Within r2SCAN on HSE06 geometries, S on N's site next to a vacancy of B in BN (F-43m) (charge +1, spin 1/2, about Cs symmetry, nucleus: B with 3 N at 1.53 to 1.55 Å and 1 S at 1.88 Å, 3.1 Å from the atom with the most spin, mean of 2 alike) (remark: may be spin-contaminated) is found to have a CQ(¹¹B) of 1.11 MHz and a spin density integrated over the atom's Voronoi cell of 0.046 electrons.
Within r2SCAN+rVV10, polar o-HfO₂ with 3.12% of the cations replaced by Be and 1.56% of the O sites left vacant as compensation ((111) epitaxial film, -2% biaxial strain, alloy modeled by one Hf₃₁BeO₆₃ SQS) (remark: not checked against measurements) is found to have a one third of the trace of the static dielectric tensor at fixed strain of 19.7, a static dielectric constant normal to the film at fixed strain of 21.3, an average ion-clamped dielectric constant ε∞ of 4.68, a static dielectric constant for E ∥ a (long axis), clamped cell of 17.6, a κ along b (static, fixed strain) of 21.0 and an ε33^S (static, polar axis c) of 20.5.
The band of the Au-Si stretch of Si bonded to Au and three C (mixed with the skeletal bend at Si bonded to Au and three C; one mode per cell) at the reacting site after the step SiMe3(NMe2) → SiMe3* + NMe2* on bare gold (111) substrate (1.2 nm² surface cell) was studied in GGA-PBEsol (remark: not checked against measurements; the real surface's full reconstruction is left out; the product may have lower forms), where its IR band intensity per simulation cell (electric field along the surface normal) equals 9.0 km/mol.
B1-phase Al₀.₆₇Sc₀.₃₃N with Mg occupying 2.08% and Si occupying 2.08% of cation sites (no applied stress, one SQS realization with cell contents Al₃₀Sc₁₆SiMgN₄₈) was studied in r2SCAN+rVV10 (remark: the same calculation in HSE06 missed its lab check), where its computed energy band gap (counting any defect levels) equals 1.75 eV.
A Zn atom (bonded to 4 O; 3.25 Å from the defect) at an O vacancy holding one H (charge -1; as H on metal; the missing O was bonded to 1 In and 3 Zn; nearest metals In at 1.5 Å, Zn at 1.8 Å, Zn at 1.9 Å, Zn at 2.2 Å and In at 3.3 Å) in amorphous indium-zinc oxide (1:3 In:Zn) was studied in r²SCAN (remark: such values missed their lab check; a learned potential made the glass; it may ionize in a larger cell; metals trap two of the electrons, and in HSE06 such forms are almost never as stable as charge +1; the sign means little, as η is near 1), where its ⁶⁷Zn NMR quadrupolar coupling parameter C_Q equals -21.9 MHz and its quadrupolar asymmetry equals 0.96.
Within r²SCAN, a Zn atom (with a share of the trapped electrons; neighbours O at 1.98, 2.05 and 2.12 Å; nearest metal Zn at 2.37 Å; 2.39 Å from the defect) at interstitial H (charge -1; as a hydroxyl; nearest metals Zn at 2.4 Å, Zn at 2.5 Å, Zn at 2.7 Å, Zn at 2.8 Å and Zn at 2.8 Å) in amorphous indium-zinc oxide (1:5 In:Zn) (remark: a learned potential made the glass; it may ionize in a larger cell; metals trap two of the electrons, and in HSE06 such forms are almost never as stable as charge +1) is found to have a Δns in the atomic sphere relative to the same atom without the defect of 0.08.
An O atom (bonded to 3 Ga; 2.46 Å from the defect) at an O vacancy (charge +2; the missing O was bonded to 4 Ga; nearest metals Ga at 2.1 Å, Ga at 2.2 Å, Ga at 2.3 Å, Ga at 2.5 Å and Ga at 3.4 Å) in amorphous Ga2O3 was studied in r²SCAN (remark: such values missed their lab check; a learned potential made the glass), where its ¹⁷O quadrupole coupling C_Q (eQV_zz/h) equals 5.66 MHz and its quadrupolar asymmetry equals 0.87.
interstitial hydrogen close to the interface between pseudomorphic Al₀.₅Ga₀.₅N and GaN(0001) (2.6 Å into the Al0.5Ga0.5N from interface 2, the N face, (000-1), of GaN against Al0.5Ga0.5N, bonded to 1 Ga + 1 N at charge +1, bonded to 1 Al + 2 Ga at charge -1) was studied in HSE (remark: one site in one model; shallow levels aren't counted), where its equilibrium charge state with EF = E_VBM of GaN equals 1 e and its equilibrium charge state with EF at the conduction band edge of GaN equals -1 e.
Fe2 on S-deficient monolayer MoS₂ (freestanding, one S vacancy per 16 top S sites) (minimum-energy configuration found, non-reacted with the surface) was studied in rev-vdW-DF2 (remark: the same calculation in r2SCAN+rVV10 missed its lab check; each separated part has a vacancy of its own; its magnetic state differs between methods), where its island binding energy per atom with respect to well-separated adatoms (> 0 if bound) equals -0.30 eV and its binding energy of one atom to the rest of the adsorbed cluster, relative to an isolated adatom (positive if bound) equals -0.61 eV.
Within ωB97M-V//ωB97X-D3(BJ), the gas-phase dissociation Si(NMe2)2(OEt)⁺ → Si(NMe2)(OEt) + NMe2⁺ (rearranged) (remark: not checked against measurements) is found to have a dissociation energy (T = 0 K) of 2.38 eV.
Within optB86b-vdW on r2SCAN geometries, a Zn(Ta) center in tantalum nitride (P6̄2m) (most favorable crystallographically distinct site, rich conditions limited only by the pure elements or spontaneous vacancies, no other intermetallics or compounds included) (remark: not checked against measurements; may not be converged with the cell's size) is found to have a solution energy of Zn under Ta-rich conditions, relative to bulk Zn of 3.03 eV and a solution energy of Zn under N-rich conditions, relative to bulk Zn of 0.35 eV.
Within r2SCAN + T-matrix, P on Be's site in wurtzite BeO (P63mc) (charge +3) (remark: not checked against measurements; the defect's scattering is probably a little low; a charged defect's resonance can depend on the cell's size) is found to have a f_res,min from the phonon scattering phase shifts, sharp or broad resonance of 7.9 THz.